Calculated properties

We ran MACE-MPA-0 (machine-learned potential) on Sr2PbNbO6 [I4/m] and found that its formation enthalpy is -2.49 eV/atom.

We ran SevenNet-0 (machine-learned potential) on PtPdFe2 [C2/m] and found that its polycrystalline shear modulus in the Voigt-Reuss-Hill approximation is 54.82 GPa, its Young's modulus (Voigt–Reuss–Hill average) is 149.0 GPa, its VRH Poisson's ratio is 0.359, its vL (polycrystal) is 4.494 km/s, its polycrystalline transverse sound velocity is 2.107 km/s and its Debye temperature from elastic constants is 293.8 K.

When sodium bismuth sulfide (NaBiS2) [I4_1/amd] is calculated with r²SCAN, the mean atomic volume is 23.4 Å³/atom.

We ran PBE on BiPb2TaO6 [Fm-3m] and found that its electron effective mass m* is 0.34 m_e.

When GaIn2BSb4 [Pm] is calculated with PBE, the density of states within about 0.2 eV of the Fermi energy is 0.134 states/eV per atom.

When WTeMo2O12 [P4] is calculated with r²SCAN (remark: doubtful), the mh* (harmonic average over directions) is 1.841 m_e.

We ran LDA on CaCdNi4O8 [F-43m] and found that its length of lattice vector a is 8.394 Å, its mass density is 5.786 g/cm³ and its mean nearest-neighbor separation is 1.958 Å.

We ran LDA+SOC on NdAu2Ge2 [I4/mmm] (lattice fixed to that of NdAu2Si2) and found that its magnetic moment per atom is 0.68 μB per atom.